Computed values

HfTi3 [P4/mmm] by BLYP → N(E) within ~0.2 eV of E_F 1.882 states/eV per atom
Mg2ScTa [Pmm2], ε_biax = +1.6% in the (001) plane by DFT-LDA → N(E) within ~0.2 eV of E_F 0.858 states/eV per atom, strain energy 3.130 meV per atom, average in-plane normal stress (+ tensile, − compressive) 1.877 GPa
FeMnO3 [R3c], at 6 GPa by DFT (r2SCAN) (remark: doubtful) → N(E) within ~0.2 eV of E_F 0.763 states/eV per atom, near-E_F spin polarization -29.39 %
TaWSe4, sheet, +1.5% biaxial strain in its plane by DFT (PBEsol) → N(E) within ~0.2 eV of E_F 0.511 states/eV per atom, strain energy 5.508 meV per atom, average in-plane stress (tensile positive) 1.929 N/m
CuSi2Zr [P4/nmm], ε_biax = -3% in the (001) plane by revPBE → N(E) within ~0.2 eV of E_F 0.365 states/eV per atom
CuMgO2 [Pmn21] by DFT (r2SCAN) → N(E) within ~0.2 eV of E_F 0.504 states/eV per atom, near-E_F spin polarization -97.11 %, largest local magnetic moment (spin contribution) 0.634 μ_B
AgPbSn [Fmmm] by DFT (PBEsol) → N(E) within ~0.2 eV of E_F 0.390 states/eV per atom
DyRh3C [Pm-3m] by DFT (PBE) → N(E) within ~0.2 eV of E_F 3.269 states/eV per atom, near-E_F spin polarization -94.82 %, largest local magnetic moment (spin contribution) 4.830 μ_B